| Compound | System | Method | Remark | Mean reaction energy per molecule [eV] | Reaction energy of putting back the most weakly held molecule [eV] |
|---|---|---|---|---|---|
| clean molybdenum (110) surface | full inhibitor layer of phenylphosphonic acid (bound by PhPO3H2 → PC6H6O3* + ½ H2), surface cell area 1.54 nm², 2.0 molecules nm⁻² | r²SCAN+rVV10 | this method missed its lab check on layers' densities and losses | -5.40 | -5.62 |
| bare W(110) | full inhibitor layer of diethyl sulfide (bound by Et2S → C2H5S* + C2H5*), 1.48 nm² cell, 2.7 molecules per nm² | r²SCAN+rVV10 | this method missed its lab check on layers' densities and losses | -3.30 | -2.55 |